First-principles data

Te3SO12 (space group P-1) | HSE06 | calculated band gap Eg: 2.1 eV
Ba4La2Cu5TaO14 (space group P4/mbm), (101) face | r2SCAN | work function φ: 4.1 eV
Rb2CaZn2Si2H10 (space group P-1) | r2SCAN | G-modulus: 8 GPa | Young's modulus E: 21 GPa
HfAs2 (space group Pnma) | r2SCAN | ΔHf: -0.8 eV/atom
Tl4CdO3 (space group R-3m) | r2SCAN | ΔHf: -0.8 eV/atom
Ca2ZnTiO5 (space group Ima2), ion: Cu, by: interstitial, directions: 1 | r²SCAN (on a learned potential's structures, which DFT didn't relax again where its forces were small, with any size correction from that potential's own relaxations) | copper interstitial migration energy along the most favorable pathway: 0.53 eV
Lu3Al3V2O12 (space group Ia-3d) | r2SCAN | bulk modulus: 187 GPa
Ru3Si4 (space group I4122) | r2SCAN | net magnetization: 0.0 μ_B/atom
Rb2C2O4 (space group Pbam) | r2SCAN | EST (hole): 1.31 eV | depth of the hole polaron level: 3.27 eV
Sc2Tc3Ge (space group P63/mmc) | r2SCAN | bulk modulus: 177 GPa
Cs2CoTe3O12 (space group R-3m) | r²SCAN+U | bulk modulus: 124 GPa
GdCuO3 (space group R-3c) | r²SCAN+U+rVV10 | net magnetization: 0.0 μ_B/atom
BaYCuTe2Se (space group Cmcm) | r²SCAN+rVV10 | G-modulus: 30 GPa | Young's modulus E: 74 GPa
Mg4Zn7O11 (space group Cc) | the study of doping limits (r²SCAN, against HSE06's band edges) | p-type doping limit relative to the valence band maximum: 0.16 eV | n-type Fermi-level limit below EC: -1.34 eV
Na2SiO3 (space group Cmc21) | HSE06 | calculated band gap Eg: 5.8 eV
CdV2O4(OH)2 (space group Pnma) | r2SCAN | net magnetization: 0.2 μ_B/atom